Calculated properties

[transition-state theory on PBEsol] single Mg adatom at a close-packed step on vicinal Ta(110) (remark: the same calculation in r2SCAN+rVV10 missed its lab check on barriers; only a scale, as the barrier is under 3 kT): single-path hop rate of a step-attached adatom along the step foot at 400 °C = 2e+11 s⁻¹
[RPBE] Zr solute at the (112̄1)[11̄00] symmetrical tilt grain boundary in hcp Ru, area per solute atom of 0.84 nm² (remark: the same calculation in r2SCAN missed its lab check): solute binding energy at the most stable site relative to a substitutional site in bulk Ru, negative if bound = -0.50 eV
[r²SCAN] In-Ga-Zn oxide (amorphous, 3:2:1 metal atomic ratio), O atom (bonded to 2 In and 2 Ga; 2.62 Å from the defect) at an O vacancy holding one H (charge -1; as H on metal; the missing O was bonded to 2 In, 1 Ga and 1 Zn; nearest metals Ga at 1.9 Å, Zn at 2.1 Å, In at 2.2 Å, In at 2.4 Å and In at 3.6 Å) (remark: not checked against measurements; a learned potential made the glass; it may ionize in a larger cell; metals trap two of the electrons, and in HSE06 such forms are almost never as stable as charge +1; without the cell's charged background, about 0.2 eV higher per unit of positive charge; with the core hole its sign may differ): initial-state O 1s core-level shift (CLS) from the mean O binding energy in the defect-free film = -0.17 eV, initial-state O 1s core-level binding energy shift relative to the same atom in the defect-free structure = -0.03 eV
[r²SCAN] monoclinic zirconium dioxide, Ga-F pair (Ga_{Zr}–Fᵢ), net charge 0, at the O lattice position having 3 Zr atoms 2.05 to 2.16 Å away (remark: such values missed their lab check): defect-induced change in the 1s binding energy of one oxygen atom 3.1 Å from the center of the defect (initial-state model, relative to the perfect crystal) = 2.92 eV, oxygen 1s initial-state core-level shift (CLS) in binding energy with respect to the pristine crystal, for the one atom with the lower value among 2 inequivalent types 3.2 Å from the center of the defect = -0.14 eV, initial-state chemical shift of the oxygen 1s binding energy, referenced to the perfect lattice, for the atom with the higher value of 2 distinct kinds lying 3.2 Å from the centre of the defect = -0.03 eV, defect-induced change in the 1s binding energy of one oxygen atom 3.5 Å from the center of the defect (initial-state model, relative to the perfect crystal) = 0.19 eV, defect-induced change in the 1s binding energy of one oxygen atom 3.8 Å from the center of the defect (initial-state model, relative to the perfect crystal) = 0.08 eV, defect-induced change in the 1s binding energy of one oxygen atom 3.9 Å from the center of the defect (initial-state model, relative to the perfect crystal) = -0.36 eV